Within r²SCAN + one-dimensional multiphonon theory with HSE06 coupling, Ga on Si's site next to interstitial Fe in diamond cubic Si (Fd-3m) (net spin 4 μB at charge +1 and 3 μB at charge 0) (remark: the carrier changes its orbital on the way; other routes probably dominate; such values missed their lab check badly, and real capture can be far faster) is found to have a hole trapping cross-section at 300 K, direct multiphonon mechanism, trap charge 0 before capture of 3.1e-17 cm². Vanadium (V, which isn't a vacancy) on Y's site in cubic Y2O3 (Ia-3) (on the Y site with 6 O neighbours at a mean 2.28 Å, net spin 1 μB at charge +1 and 2 μB at charge 0) was studied in HSE06 + one-dimensional multiphonon theory (remark: a real capture probably passes through an excited state; other routes probably dominate; depends on where the coupling is taken; such values missed their lab check badly, and real capture can be far faster), where its σ_n (direct multiphonon, 300 K, q = +1) equals 2.7e-18 cm², its σ_n (direct multiphonon, 150 K, q = +1) equals 1.5e-18 cm², its σ_n (direct multiphonon, 450 K, q = +1) equals 1.1e-17 cm², its C_n (300 K, direct multiphonon capture, defect charge q = +1 before capture) equals 4.5e-11 cm³/s and its E_σ for electron capture near 300 K, initial charge state q = +1 equals 0.06 eV. C on Al's site next to a vacancy of O in alpha-Al2O3 (R-3c) (net spin 1 μB at charge 0 and 2 μB at charge -1) was studied in HISS + one-dimensional multiphonon theory with HSE06 coupling (remark: it has rearranged away from the named sites; one charge is never the lowest (negative U); the same atoms are lower as another defect; the carrier changes its orbital on the way; one vibration describes it poorly; from an extrapolated curve; such values missed their lab check badly, and real capture can be far faster), where its σ_n (direct multiphonon, 300 K, q = 0) equals 3e-14 cm². Within HSE06 + one-dimensional multiphonon theory, the vacancy-sulfur pair (V_Ga–S_O) in monoclinic Ga2O3 (Ga site: 4-fold O coordination, mean distance 1.84 Å, O site: 3-fold Ga coordination, mean distance 1.91 Å, net moment 1 μB (q = -2) and 0 μB (q = -3)) (remark: one charge is never the lowest (negative U); such values missed their lab check badly, and real capture can be far faster) is found to have a σ_n (direct multiphonon, 300 K, q = -2) of 3.2e-19 cm², a σ_n (direct multiphonon, 150 K, q = -2) of 4e-20 cm², a σ_n (direct multiphonon, 450 K, q = -2) of 7.9e-19 cm², a C_n (300 K, direct multiphonon capture, defect charge q = -2 before capture) of 7.1e-12 cm³/s and an E_σ for electron capture near 300 K, initial charge state q = -2 of 0.07 eV. Substitutional arsenic on the oxygen site (As_O) in bixbyite In2O3 (Ia-3) (total magnetic moment 1 μB for q = +2 and 0 μB for q = +1) was studied in r²SCAN + one-dimensional multiphonon theory with HSE06 coupling (remark: it has rearranged away from the named sites; one charge is never the lowest (negative U); from an extrapolated curve; other routes probably dominate; such values missed their lab check badly, and real capture can be far faster), where its σ_n (direct multiphonon, 300 K, q = +2) equals 9.3e-15 cm². Substitutional rhodium on the hafnium site (Rh_Hf) in ordered Hf0.5Zr0.5O2 (Pc) (spin state with total moment 1 μB for defect charge -2 and 0 μB for defect charge -3, metastable form of the defect at charge -2) was studied in HISS + one-dimensional multiphonon theory with HSE06 coupling (remark: depends on where the coupling is taken; such values missed their lab check badly, and real capture can be far faster), where its σ_n (direct multiphonon, 300 K, q = -2) equals 1.6e-19 cm². Interstitial iron (Fe_i) in wurtzite GaN (P63mc) (total magnetic moment 4 μB for q = +2 and 3 μB for q = +1) was studied in HSE06 + one-dimensional multiphonon theory (remark: other routes probably dominate; depends on where the coupling is taken; such values missed their lab check badly, and real capture can be far faster), where its σ_n (direct multiphonon, 300 K, q = +2) equals 3.4e-17 cm², its σ_n (direct multiphonon, 150 K, q = +2) equals 2.8e-17 cm², its σ_n (direct multiphonon, 450 K, q = +2) equals 5.4e-17 cm², its C_n (300 K, direct multiphonon capture, defect charge q = +2 before capture) equals 9e-10 cm³/s and its E_σ for electron capture near 300 K, initial charge state q = +2 equals 0.02 eV. Within r²SCAN + one-dimensional multiphonon theory with HSE06 coupling, interstitial oxygen (O_i) in periclase (MgO) (total magnetic moment 1 μB for q = +1 and 0 μB for q = 0) (remark: from an extrapolated curve; other routes probably dominate; such values missed their lab check badly, and real capture can be far faster) is found to have a hole trapping cross-section at 300 K, direct multiphonon mechanism, trap charge 0 before capture of 1.1e-19 cm². Within DD-r²SCAN + one-dimensional multiphonon theory with HSE06 coupling, the vacancy-silicon pair (V_As–Si_As) in zinc-blende GaAs (total magnetic moment 1 μB for q = +1 and 0 μB for q = 0) (remark: one charge is never the lowest (negative U); one vibration describes it poorly; from an extrapolated curve; such values missed their lab check badly, and real capture can be far faster) is found to have a hole trapping cross-section at 300 K, direct multiphonon mechanism, trap charge 0 before capture of 2.8e-17 cm². Within HISS + one-dimensional multiphonon theory with HSE06 coupling, the hydrogen-silicon pair (H_i–Si_C) in 4H-SiC (P63mc) (quasi-cubic (k) C site, total magnetic moment 0 μB for q = +1 and 1 μB for q = 0, metastable configuration for q = 0) (remark: one charge is never the lowest (negative U); from an extrapolated curve; such values missed their lab check badly, and real capture can be far faster) is found to have a σ_n (direct multiphonon, 300 K, q = +1) of 5e-14 cm². Within DD-r²SCAN + one-dimensional multiphonon theory with HSE06 coupling, substitutional iron on the germanium site (Fe_Ge) in rutile GeO2 (spin state with total moment 2 μB for defect charge 0 and 3 μB for defect charge -1, metastable form of the defect at charge -1) (remark: a lower electronic state was found; depends on where the coupling is taken; such values missed their lab check badly, and real capture can be far faster) is found to have a σ_n (direct multiphonon, 300 K, q = 0) of 2.5e-22 cm². Ag on Sn's site in rutile SnO2 (P42/mnm) (net spin 1 μB at charge 0 and 2 μB at charge -1) was studied in r²SCAN + one-dimensional multiphonon theory with HSE06 coupling (remark: such values missed their lab check badly, and real capture can be far faster), where its σ_n (direct multiphonon, 300 K, q = 0) equals 4.3e-17 cm². Within DD-r²SCAN + one-dimensional multiphonon theory with HSE06 coupling, substitutional manganese on the titanium site (Mn_Ti) in rutile TiO2 (total magnetic moment 4 μB for q = -1 and 5 μB for q = -2) (remark: depends on the cell's size; the host also self-traps holes; from an extrapolated curve; other routes probably dominate; such values missed their lab check badly, and real capture can be far faster) is found to have a hole trapping cross-section at 300 K, direct multiphonon mechanism, trap charge -2 before capture of 3.6e-23 cm². Substitutional selenium on the oxygen site (Se_O) in monoclinic ZrO2 (P21/c) (O site surrounded by 3 Zr atoms averaging 2.09 Å away, m_tot(q = +1) = 1 μB, m_tot(q = 0) = 0 μB) was studied in HSE06 + one-dimensional multiphonon theory (remark: it has rearranged away from the named sites; one charge is never the lowest (negative U); other routes probably dominate; depends on where the coupling is taken; such values missed their lab check badly, and real capture can be far faster), where its σ_n (direct multiphonon, 300 K, q = +1) equals 3.7e-21 cm², its σ_n (direct multiphonon, 150 K, q = +1) equals 1.2e-22 cm², its σ_n (direct multiphonon, 450 K, q = +1) equals 7.7e-20 cm², its C_n (300 K, direct multiphonon capture, defect charge q = +1 before capture) equals 2.4e-14 cm³/s and its E_σ for electron capture near 300 K, initial charge state q = +1 equals 0.18 eV. The zinc-nitrogen pair (Zn_Ga–N_O) in InGaZnO4 (P2/m) (cation-ordered structure, O site coordinated by 2 Ga + 2 Zn (mean distance 2.03 Å), total magnetic moment 1 μB for q = -1 and 0 μB for q = -2) was studied in HSE06 + one-dimensional multiphonon theory (remark: the pair isn't bound at some charges; such values missed their lab check badly, and real capture can be far faster), where its σ_n (direct multiphonon, 300 K, q = -1) equals 2.9e-19 cm², its σ_n (direct multiphonon, 150 K, q = -1) equals 2.8e-21 cm², its σ_n (direct multiphonon, 450 K, q = -1) equals 1.9e-18 cm², its C_n (300 K, direct multiphonon capture, defect charge q = -1 before capture) equals 6.9e-12 cm³/s and its E_σ for electron capture near 300 K, initial charge state q = -1 equals 0.14 eV. Within r²SCAN + one-dimensional multiphonon theory with HSE06 coupling, a beryllium-vacancy complex (V_C–Be_C) in diamond (C) (total magnetic moment 1 μB for q = +1 and 0 μB for q = 0) (remark: one charge would lose its carrier to a band; such values missed their lab check badly, and real capture can be far faster) is found to have a hole trapping cross-section at 300 K, direct multiphonon mechanism, trap charge 0 before capture of 2.5e-22 cm². A substitutional palladium impurity (Pd_Ge) in α-Ge (total magnetic moment 1 μB for q = -1 and 0 μB for q = -2) was studied in DD-r²SCAN + one-dimensional multiphonon theory with HSE06 coupling (remark: the spin is unsure; the carrier changes its orbital on the way; from an extrapolated curve; other routes probably dominate; such values missed their lab check badly, and real capture can be far faster), where its hole trapping cross-section at 300 K, direct multiphonon mechanism, trap charge -2 before capture equals 3.6e-21 cm². Within r²SCAN + one-dimensional multiphonon theory with HSE06 coupling, the vacancy-titanium pair (V_N–Ti_Si) in beta-Si3N4 (N site surrounded by 3 Si atoms averaging 1.73 Å away, m_tot(q = +1) = 0 μB, m_tot(q = 0) = 1 μB) (remark: depends on where the coupling is taken; such values missed their lab check badly, and real capture can be far faster) is found to have a hole trapping cross-section at 300 K, direct multiphonon mechanism, trap charge 0 before capture of 1.4e-16 cm². The hydrogen-indium pair (H_i–In_Zn) in wurtzite ZnO (P63mc) (spin state with total moment 1 μB for defect charge +1 and 0 μB for defect charge 0, metastable form of the defect at charge +1) was studied in HSE06 + one-dimensional multiphonon theory (remark: one charge is never the lowest (negative U); the pair isn't bound at some charges; from an extrapolated curve; near or past the s-wave limit, so it only shows fast capture; such values missed their lab check badly, and real capture can be far faster), where its σ_n (direct multiphonon, 300 K, q = +1) equals 1e-12 cm², its σ_n (direct multiphonon, 150 K, q = +1) equals 2e-12 cm², its σ_n (direct multiphonon, 450 K, q = +1) equals 6.6e-13 cm², its C_n (300 K, direct multiphonon capture, defect charge q = +1 before capture) equals 2.4e-05 cm³/s and its E_σ for electron capture near 300 K, initial charge state q = +1 equals -0.03 eV. Within r²SCAN + one-dimensional multiphonon theory with HSE06 coupling, substitutional gold on the zinc site (Au_Zn) in zinc-blende ZnSe (total magnetic moment 1 μB for q = 0 and 0 μB for q = -1) (remark: from an extrapolated curve; other routes probably dominate; such values missed their lab check badly, and real capture can be far faster) is found to have a hole trapping cross-section at 300 K, direct multiphonon mechanism, trap charge -1 before capture of 2.3e-16 cm². Within HISS + one-dimensional multiphonon theory with HSE06 coupling, the vacancy-tungsten pair (V_Hf–W_Hf) in monoclinic HfO2 (total magnetic moment 2 μB for q = +2 and 1 μB for q = +1) (remark: the same atoms are lower as another defect; the pair isn't bound at some charges; the host also self-traps holes; such values missed their lab check badly, and real capture can be far faster) is found to have a hole trapping cross-section at 300 K, direct multiphonon mechanism, trap charge +1 before capture of 1.5e-17 cm². Within DD-r²SCAN + one-dimensional multiphonon theory with HSE06 coupling, Sc on Al's site in rhombohedral LaAlO3 (R-3c) (net spin 1 μB at charge +1 and 0 μB at charge 0) (remark: from an extrapolated curve; such values missed their lab check badly, and real capture can be far faster) is found to have a hole trapping cross-section at 300 K, direct multiphonon mechanism, trap charge 0 before capture of 1.3e-15 cm². A vacancy of W in 2H-WSe2 (P63/mmc) (net spin 2 μB at charge 0 and 3 μB at charge -1, in a metastable form at charge 0) was studied in DD-r²SCAN + one-dimensional multiphonon theory with HSE06 coupling (remark: the spin is unsure; the carrier changes its orbital on the way; from an extrapolated curve; other routes probably dominate; such values missed their lab check badly, and real capture can be far faster), where its hole trapping cross-section at 300 K, direct multiphonon mechanism, trap charge -1 before capture equals 7.2e-21 cm². Substitutional cobalt on the aluminum site (Co_Al) in wurtzite AlN (total magnetic moment 4 μB for q = 0 and 3 μB for q = -1) was studied in r²SCAN + one-dimensional multiphonon theory with HSE06 coupling (remark: other routes probably dominate; depends on where the coupling is taken; such values missed their lab check badly, and real capture can be far faster), where its hole trapping cross-section at 300 K, direct multiphonon mechanism, trap charge -1 before capture equals 2.2e-20 cm². C on N's site in h-BN (P63/mmc) (net spin 0 μB at charge +1 and 1 μB at charge 0) was studied in HISS + one-dimensional multiphonon theory with HSE06 coupling (remark: such values missed their lab check badly, and real capture can be far faster), where its hole trapping cross-section at 300 K, direct multiphonon mechanism, trap charge 0 before capture equals 3.3e-15 cm². B on Si's site next to a vacancy of Si in zinc-blende SiGe (F-43m) (an ordered alloy, net spin 0 μB at charge +1 and 1 μB at charge 0) was studied in DD-r²SCAN + one-dimensional multiphonon theory with HSE06 coupling (remark: the same atoms are lower as another defect; the carrier changes its orbital on the way; such values missed their lab check badly, and real capture can be far faster), where its hole trapping cross-section at 300 K, direct multiphonon mechanism, trap charge 0 before capture equals 2.3e-14 cm². The zirconium vacancy (V_Zr) in zircon (ZrSiO4) (total magnetic moment 0 μB for q = -2 and 1 μB for q = -3) was studied in r²SCAN + one-dimensional multiphonon theory with HSE06 coupling (remark: a lower electronic state was found; one charge is never the lowest (negative U); the carrier changes its orbital on the way; one vibration describes it poorly; from an extrapolated curve; near or past the s-wave limit, so it only shows fast capture; such values missed their lab check badly, and real capture can be far faster), where its hole trapping cross-section at 300 K, direct multiphonon mechanism, trap charge -3 before capture equals 2.2e-12 cm². Within HSE06 + one-dimensional multiphonon theory, interstitial boron (B_i) in alpha-quartz SiO2 (spin state with total moment 0 μB for defect charge +1 and 1 μB for defect charge 0, metastable form of the defect at charge +1) (remark: one charge is never the lowest (negative U); from an extrapolated curve; other routes probably dominate; such values missed their lab check badly, and real capture can be far faster) is found to have a σ_n (direct multiphonon, 300 K, q = +1) of 9.3e-17 cm², a σ_n (direct multiphonon, 150 K, q = +1) of 5e-17 cm², a σ_n (direct multiphonon, 450 K, q = +1) of 2e-16 cm², a C_n (300 K, direct multiphonon capture, defect charge q = +1 before capture) of 1.6e-09 cm³/s and an E_σ for electron capture near 300 K, initial charge state q = +1 of 0.04 eV. Within r²SCAN + one-dimensional multiphonon theory with HSE06 coupling, substitutional mercury on the titanium site (Hg_Ti) in tetragonal SrTiO3 (I4/mcm) (spin state with total moment 1 μB for defect charge +1 and 0 μB for defect charge 0, metastable form of the defect at charge +1) (remark: one charge is never the lowest (negative U); depends on the cell's size; may include a distortion of the host itself; such values missed their lab check badly, and real capture can be far faster) is found to have a hole trapping cross-section at 300 K, direct multiphonon mechanism, trap charge 0 before capture of 4.7e-15 cm². Within HSE06 + one-dimensional multiphonon theory, interstitial gallium (Ga_i) in 3C-GaP (total magnetic moment 0 μB for q = +1 and 1 μB for q = 0) (remark: one charge is never the lowest (negative U); one vibration describes it poorly; from an extrapolated curve; other routes probably dominate; such values missed their lab check badly, and real capture can be far faster) is found to have a σ_n (direct multiphonon, 300 K, q = +1) of 5.7e-17 cm², a σ_n (direct multiphonon, 150 K, q = +1) of 1.6e-20 cm², a σ_n (direct multiphonon, 450 K, q = +1) of 6.7e-16 cm², a C_n (300 K, direct multiphonon capture, defect charge q = +1 before capture) of 1.1e-09 cm³/s and an E_σ for electron capture near 300 K, initial charge state q = +1 of 0.20 eV. Within HSE06 + one-dimensional multiphonon theory, substitutional ruthenium on the gallium site (Ru_Ga) in CuAu-I ordered In0.5Ga0.5As (total magnetic moment 0 μB for q = +1 and 1 μB for q = 0) (remark: such values missed their lab check badly, and real capture can be far faster) is found to have a hole trapping cross-section at 300 K, direct multiphonon mechanism, trap charge 0 before capture of 2.2e-15 cm², a hole trapping cross-section at 150 K, direct multiphonon mechanism, trap charge 0 before capture of 3.9e-16 cm², a hole trapping cross-section at 450 K, direct multiphonon mechanism, trap charge 0 before capture of 4.3e-15 cm², a direct multiphonon rate coefficient for hole capture at T = 300 K into the defect with initial charge q = 0 of 3.9e-08 cm³/s and an activation energy of the hole capture cross section near 300 K for charge state 0 of 0.05 eV.